1. Ti<sub>3</sub>Pt<sub>3</sub>Al<sub>2</sub> (#193): r2SCAN meta-GGA ⟨ε<sub>2</sub>^inter⟩ (800–2500 nm) 42
2. Rh<sub>2</sub>SiSb (#11): r2SCAN meta-GGA ⟨ε<sub>2</sub>^inter⟩ (800–2500 nm) 18
3. LaFe2Al3 (P6/mmm): r2SCAN meta-GGA ⟨ε<sub>2</sub>^inter⟩ (800–2500 nm) 25
4. Zr<sub>2</sub>AsN (#194): r2SCAN meta-GGA ⟨ε<sub>2</sub>^inter⟩ (800–2500 nm) 38